Calculated properties

Compound  Space group  Case  Theory  Remark  Result
formation of cyclo[CH(Si)CHCHCHCH]* and I* from cyclo[CH(SiI)CHCHCHCH]* on the Ti5Si3(0001) facet with Si/Ti termination  -  -  r2SCAN+rVV10//rev-vdW-DF2  not checked against measurements; run without spin, with rev-vdW-DF2's change with spin added; the program warned about an electronic state  reaction energy for separately adsorbed reactants and products -1.18 eV
wurtzite aluminium nitride  -  Ru interstitial defect, charge +2  DFT (PBEsol)  -  smallest eigenvalue of the on-site force-constant matrix of Ru 29.0 eV/Å²; Ru self-force constant in the principal direction of intermediate stiffness 41.4 eV/Å²; maximum principal value of the onsite force-constant tensor Φii of the ruthenium atom 41.4 eV/Å²
free-standing (011) slab of polar orthorhombic (Pca21) Hf0.5Zr0.5O2 with 4 cation layers  -  polar axis c, Hf and Zr in alternate planes, with 1 × (F⁻ added on the positive face and O replaced by F on the negative face) per 37 Å² cell  r2SCAN on r2SCAN+rVV10 geometries  not checked against measurements; the bare film is only metastable  ΔE per added surface charge pair vs. the bare slab (HF consumed, H2O released, ΔE < 0 is favorable) -4.290 eV
am-Ga2O3  -  Ga atom (bonded to 4 O; to 5 O without the defect; 2.29 Å from the defect) at an O vacancy (charge +2; the missing O was bonded to 3 Ga; nearest metals Ga at 2.3 Å, Ga at 2.3 Å, Ga at 2.5 Å, Ga at 3.1 Å and Ga at 3.1 Å)  LAK on r2SCAN geometries  such values missed their lab check; a learned potential made the glass  NQCC C_Q for Ga-71 30.2 MHz
SiCl4(ads) → SiCl3(ads) + Cl(ads) on WSi2(112) (tetragonal, Si termination, O precoverage 12.1 nm⁻²)  -  1.24 nm² cell  harmonic transition-state theory on optB88-vdW//rev-vdW-DF2  the same calculation in rev-vdW-DF2 missed its lab check on clean surfaces' barriers; the surface itself rearranges; the barrier may be too high, as the path starts above the reactants' lowest state; the layer rearranges into a higher form than its reference, and a lower one may exist; may include a further rebuilding of the surface; the barrier may be too low, as DFT didn't follow the whole path; may be too fast, as any rise to the separated fragments isn't counted  log10 of the forward rate constant in s⁻¹ at 200 °C -7.9; log10 of the forward rate constant in s⁻¹ at 300 °C -4.3; log10 of the forward rate constant in s⁻¹ at 400 °C -1.7
pristine (-111) facet of monoclinic-phase ZrO2  -  ordered monolayer of the sulfonic acid C4H10O3S (R-SO3H → RSO3* + H*, R = butyl, H* on a surface anion)  rev-vdW-DF2  this kind of calculation missed its lab check  energetically most favourable coverage on a per-molecule basis, of 2.25 and 4.51 2.25 molecules/nm²
polar Pca2₁ Hf0.25Zr0.75O2 containing Sc on 12.5% of cation sites together with compensating O-site vacancies on 3.12% of O sites  -  stress-free, one quasi-random Zr21Hf7Sc4O62 cell, lowest unconstrained path found for polarization reversal in 32 formula units  HSE06 on r2SCAN+rVV10 geometries  -  theoretical band gap (at the transition state) 5.44 eV
second intermediate in the aqueous oxidation of the Si-H bond of SiH(NH2)2-H (a cluster model of hydrogen-rich nitride or polysilazane) by HO2⁻  -  3 further explicit waters, etchant at 1 mol/L, multistep oxidation; at this point: adduct  ωB97M-V/SMD//B3LYP-D4  -  Wiberg bond order (WBO) of the silicon–hydrogen bond to the leaving group 0.84; IAO charge on the central Si atom 1.28 e; leaving H atom charge (IAO) -0.24 e; Si–O Wiberg index for the newly created bond 0.64
reaction H2* → 2 H* on Al/Cu-terminated η2-CuAl(001) (axes b < c < a)  -  -  rev-vdW-DF2  -  TS bond distance of the cleaving H–H bond 0.97 Å; transition-state imaginary-mode wavenumber with immobile slab atoms, sign dropped 569 1/cm; total net Bader charge of the adsorbed species in the TS geometry -0.63 e; ΔE_ZPE‡ for the forward reaction -0.06 eV
isolated slab with 6 metal-atom layers built from bulk P42/nmc ZrO2 in the (101) orientation  -  indexed on a 3.6 × 3.6 × 5.2 Å cell, bare, doped with 2 Sc for Zr and 1 O vacancy per 45 Å² cell, dopants in the outermost cation layer  LDA on r2SCAN+rVV10 geometries  not checked against measurements  scandium dissolution energy (bixbyite Sc2O3 in, monoclinic ZrO2 out) 0.072 eV per Sc; change in vacuum-level offset upon doping (face nearer the dopants minus far face) -0.21 eV
amorphous Ga-Zn oxide (Ga:Zn = 1:1)  -  O atom (bonded to 3 Ga at 1.89 Å), defect-free, quenched sample 5  r2SCAN with semicore states  such values missed their lab check; a learned potential made the glass  ¹⁷O quadrupolar coupling constant C_Q 4.74 MHz
hydroxylated (0001) surface of α-Al2O3 with a bridging OH density of 15.3 nm⁻²  -  reaction O-H* + Ga2Cl6 → O-Ga2Cl5* + HCl (first ligand exchange), 1.37 nm² cell  r2SCAN+rVV10  not checked against measurements; a bond of the adsorbed molecule has already changed  energy of adsorption before reaction, with negative values for bound states -2.47 eV
LaCl3(10-10) slab  -  reaction La* + Cl* + CF3COOH(g) → La(CF3COO)* + HCl(g) at a top La atom (originally bonded to 8 Cl), 1.96 nm² cell  rev-vdW-DF2//r2SCAN+rVV10  not checked against measurements  energy change on ligand uptake -0.36 eV
SiH3CH3 adsorbed on Ni-terminated δ-Ni2Si(100) (axes b < a < c) precovered with 7.6 CH3 per nm²  -  1.05 nm² cell  rev-vdW-DF2  -  d(C–H) in the adsorbate 1.10 Å; d(C–Si) in the adsorbate 1.88 Å; d_max(Si-H) within the adsorbate 1.50 Å
non-crystalline In-Zn oxide of metal composition In:Zn = 1:5  -  Zn atom (bonded to 4 O at 1.93 to 2.04 Å) (the higher in coupling of 2 such), defect-free, quenched sample 6  LAK on r2SCAN geometries  such values missed their lab check; a learned potential made the glass  nuclear quadrupole coupling constant C_Q of ⁶⁷Zn 21.7 MHz
dizinc stannate (Zn2SnO4)  P4122, #91  Ar interstitial defect  r2SCAN meta-GGA  the guest may have taken a host atom's site  Bader charge on Ar for defect charge state q = +2 -0.01 e